First-principles data

the Zn–Xe pair (neutral atoms, isolated) (lowest electronic state found, relative to the separated-atom limit) was studied in scalar-relativistic r2SCAN (remark: not checked against measurements), where its interaction energy (2.2 Å apart) equals 2.620 eV, its interaction energy (2.4 Å apart) equals 1.503 eV, its interaction energy (2.6 Å apart) equals 0.872 eV, its interaction energy (2.8 Å apart) equals 0.503 eV, its interaction energy (3 Å apart) equals 0.285 eV and its interaction energy (3.25 Å apart) equals 0.133 eV. Within scalar-relativistic MP2, an isolated pair of neutral V and Rh atoms (lowest electronic state found, relative to the separate atoms) (remark: not checked against measurements) is found to have an interaction energy (0.8 Å apart) of 297.9 eV, an interaction energy (0.9 Å apart) of 171.7 eV, an interaction energy (1 Å apart) of 100.5 eV, an interaction energy (1.1 Å apart) of 58.02 eV, an interaction energy (1.2 Å apart) of 31.39 eV and an interaction energy (1.3 Å apart) of 14.88 eV. Within scalar-relativistic ωB97M-V, the Ar–Xe pair (neutral atoms, isolated) (lowest electronic state found, relative to the separated-atom limit) (remark: the same calculation in r2SCAN missed its lab check on noble gases' repulsion below 80 eV) is found to have an interaction energy (3.25 Å apart) of 0.120 eV, an interaction energy (3.5 Å apart) of 0.029 eV and an interaction energy (3.75 Å apart) of -0.003 eV. an isolated pair of neutral Ar and Re atoms (lowest electronic state found, relative to the separate atoms) was studied in scalar-relativistic MP2 (remark: not checked against measurements; lacks spin-orbit coupling, which matters here), where its interaction energy (1 Å apart) equals 140.6 eV, its interaction energy (1.1 Å apart) equals 90.67 eV, its interaction energy (1.2 Å apart) equals 59.67 eV, its interaction energy (1.3 Å apart) equals 40.06 eV, its interaction energy (1.4 Å apart) equals 26.95 eV and its interaction energy (1.5 Å apart) equals 18.33 eV. an isolated pair of neutral B and Ir atoms (lowest electronic state found, relative to the separate atoms) was studied in scalar-relativistic MP2 (remark: not checked against measurements), where its interaction energy (0.2 Å apart) equals 6114.0 eV, its interaction energy (0.25 Å apart) equals 3739.5 eV, its interaction energy (0.3 Å apart) equals 2447.8 eV, its interaction energy (0.35 Å apart) equals 1658.3 eV, its interaction energy (0.4 Å apart) equals 1150.2 eV and its interaction energy (0.45 Å apart) equals 817.7 eV. Within scalar-relativistic r2SCAN, the Ca–I pair (neutral atoms, isolated) (lowest electronic state found, relative to the separated-atom limit) (remark: not checked against measurements) is found to have an interaction energy (2 Å apart) of 2.551 eV, an interaction energy (2.2 Å apart) of -0.924 eV and an interaction energy (2.4 Å apart) of -2.639 eV. an isolated pair of neutral Ge and Cs atoms (lowest electronic state found, relative to the separate atoms) was studied in scalar-relativistic r2SCAN (remark: not checked against measurements), where its interaction energy (0.7 Å apart) equals 843.9 eV, its interaction energy (0.8 Å apart) equals 512.6 eV, its interaction energy (0.9 Å apart) equals 317.1 eV, its interaction energy (1 Å apart) equals 203.7 eV, its interaction energy (1.1 Å apart) equals 135.8 eV and its interaction energy (1.2 Å apart) equals 92.65 eV. a system of two uncharged Br atoms in free space (lowest electronic state found, relative to the separated-atom limit) was studied in scalar-relativistic ωB97M-V (remark: not checked against measurements), where its interaction energy (2.2 Å apart) equals -2.047 eV.